First-principles data

| Crystal | Space group | System | Functional | Remark | Result |
|---|---|---|---|---|---|
| (011) Pt₄AlGe₃ surface | Pm | slab: large | RPBE | - | adsorption energy of O by RPBE 0.45 eV; adsorption energy of CO by RPBE -0.53 eV; adsorption energy of O less that of CO by RPBE 0.98 eV |
| (110) MnAuHg surface | I4mm | slab: large | RPBE | - | adsorption energy of O by RPBE 0.93 eV |
| (001) Co₉Ge₂Si surface | Immm | slab: large | RPBE | - | adsorption energy of O by RPBE 0.21 eV |
| Rh3In5Te2 | I-43m | (111) surface | RPBE | relaxed again to a volume 8% larger than its try's | adsorption energy of O by RPBE 0.62 eV; adsorption energy of CO by RPBE -1.64 eV; adsorption energy of O less that of CO by RPBE 2.26 eV |